Computed values

Compound	Space group	System	Method	Remark	Result
ZnGa2GeP4(211) surface	I-42m	-	r2SCAN	-	surface formation energy 0.98 J m⁻²
cubic Xe(110)/rhombohedral KDyS2(10-14) heterojunction	-	-	r2SCAN+rVV10 with HSE06 band edges	4f levels left out	valence-band edge of Xe above that of KDyS2 -2.81 eV; conduction-band edge of Xe above that of KDyS2 0.999 eV
MgPd11P2	P4/mmm	-	r2SCAN	-	modulus of rigidity (G) 55 GPa; Young's modulus 149 GPa
cubic Mg3P2(110) on top of orthorhombic LaYO3(001), coincidence cell 2	-	-	r2SCAN+rVV10	-	work of separation 1.71 J m⁻²; shortest interfacial contact distance 1.91 Å; interface dipole barrier 1.15 eV
P63mc BeO(11-20) on P63/mmc K3P(0001)	-	-	r2SCAN+rVV10	-	work of separation 0.246 J m⁻²; shortest interfacial contact distance 2.79 Å; interface dipole barrier 0.0521 eV
hexagonal Ti(0001) on top of tetragonal InGaSb2(100) [zincblende (110)]	-	-	r2SCAN+rVV10	this method failed a lab check: work of separation	work of separation 2.47 J m⁻²
In0.3125Ga0.6875As0.125Sb0.875/In0.125Al0.875As0.5Sb0.5 heterojunction (substrate: GaSb(001))	-	-	HSE06 with spin–orbit coupling	-	conduction-band edge of In0.125Al0.875As0.5Sb0.5 above that of In0.3125Ga0.6875As0.125Sb0.875 0.485 eV; valence-band edge of In0.3125Ga0.6875As0.125Sb0.875 above that of In0.125Al0.875As0.5Sb0.5 0.575 eV; calculated Eg(In0.3125Ga0.6875As0.125Sb0.875) 0.333 eV; calculated Eg(In0.125Al0.875As0.5Sb0.5) 1.39 eV
orthorhombic TiGe2(001) contact to rhombohedral GeTe(11-20)	-	-	r2SCAN+rVV10 with HSE06 band edges	this method failed a lab check: a barrier's change between two metals on one substrate	electron Schottky barrier 0.644 eV
Bi2Cd2O7	Fd-3m	-	HSE06	-	atomic volume 13.7 A^3/atom
NiTe2–1L-WSi2N4 interface	-	-	r2SCAN+rVV10	-	unrelaxed work of adhesion 0.286 J m⁻²; vertical separation dz at the interface 3.55 Å; work function Φ of the contact 4.67 eV; change in vacuum level upon adsorption of the 2D material -0.234 eV
tetragonal Pd4S(001) on top of cubic TaC(100)	-	-	r2SCAN+rVV10	-	work of separation 3.12 J m⁻²; shortest interfacial contact distance 2.03 Å; Φ(Pd4S) − Φ(TaC) 1.11 eV
3C-Ag(110) contact to monoclinic YNbO4(010)	-	-	r2SCAN+rVV10 with HSE06 band edges	this method failed a lab check: a barrier's change between two metals on one substrate	electron Schottky barrier 0.644 eV; hole Schottky barrier 4.54 eV
TiO2(112) [I41/amd] on top of tetragonal BiOCl(001)	-	-	r2SCAN+rVV10	-	work of separation 0.526 J m⁻²; shortest interfacial contact distance 2.71 Å; interface dipole barrier 0.203 eV
Pnma Co2Si(001) on P63mc AlN(11-20)	-	-	r2SCAN+rVV10	this method failed a lab check: work of separation	work of separation 2.18 J m⁻²
Fm-3m KH(100) on R3m InGaZnO4(11-20)	-	-	r2SCAN+rVV10 with HSE06 band edges	-	valence-band edge of KH above that of InGaZnO4 0.271 eV; conduction-band edge of KH above that of InGaZnO4 1.79 eV
Y3Ni2IrAl3(10-10) surface	P-62m	NSP calculation	r2SCAN	-	surface formation energy 1.55 J m⁻²